DFT results

When rhombohedral InAlO3 (R3c, no. 161) is calculated with PBEsol, the Debye characteristic temperature from elastic data is 618.2 K. When cubic HfSi5N8 (F-43m, no. 216) is calculated with HSE06@PBE, the computed band gap is 4.54 eV. When trigonal Cu6SeS5 (P3m1, no. 156) (at 3 GPa) is calculated with r2SCAN+SOC, the mean density of states in a window of roughly ±0.4 eV centred on EF is 0.311 states/eV per atom. We ran r²SCAN on tetragonal ordered W0.5Mo0.5O3 (P4/mmm, no. 123) and found that its lattice parameter a is 3.801 Å, its unit cell dimension c is 7.602 Å, its mass per unit volume is 5.682 g cm⁻³ and its nearest-neighbor distance averaged over all atoms is 1.899 Å. We ran PBEsol on tetragonal NbWO5 (I4mm, no. 107) and found that its ΔEf is -2.28 eV/atom. We ran PET-OMat-S (machine-learned potential) on trigonal Sn3C9Si4 (P3m1, no. 156) and found that its volume per atom is 12.0 Å3/atom. When orthorhombic CdHgZnTe3 (Imm2, no. 44) (-3% biaxial strain in the (001) plane) is calculated with r²SCAN, the volume per atom is 32.2 Å3/atom. When orthorhombic LiLaVAs2 (Pmmm, no. 47) is calculated with PBEsol, the lattice parameter a is 4.048 Å, the length of lattice vector b is 4.126 Å, the unit cell dimension c is 5.731 Å, the mass per unit volume is 6.014 g cm⁻³, the nearest-neighbor distance averaged over all atoms is 2.670 Å and the shortest bond length from As to its first coordination sphere is 2.533 Å. We ran PBEsol on tetragonal Ba3Si4 (P42/mnm, no. 136) (+0.75% biaxial strain in the (110) plane) and found that its strain energy is 0.640 meV atom⁻¹ and its mean in-plane stress (negative in compression) is 0.522 GPa. We ran vdW-DF-C09 on hexagonal CaTe (P63/mmc, no. 194) (remark: without LO-TO splitting) and found that its highest Γ-point phonon frequency is 263 cm⁻¹. When rhombohedral FeAlO3 (R32, no. 155) (at 2 GPa) is calculated with rigid-ion Morse (force field) (remark: without LO-TO splitting), the highest Γ-point phonon frequency is 899 cm⁻¹. When monoclinic Ga5AlAs6 (Cm, no. 8) is calculated with PBE, the computed band gap is 0.31 eV. When orthorhombic NbWMo6 (Pmmm, no. 47) (+2.4% uniaxial strain along [100]) is calculated with MACE-MPA-0 (machine-learned potential), the strain energy is 12.10 meV atom⁻¹ and the axial stress under uniaxial loading (tensile positive) is 9.931 GPa. We ran LDA (VWN) on cubic Laves phase ZrMn2 and found that its magnetic moment is 0.41 Bohr magnetons per atom. We ran r²SCAN on a 2D sheet of ordered Zr0.5Ti0.5SSe (+2% uniaxial strain along a shortest lattice vector) (remark: doubtful) and found that its EA is 5.46 eV. When cubic perovskite RbZnF3 (-1% biaxial strain in the (110) plane) is calculated with r²SCAN, the electron effective mass m* is 0.44 m0.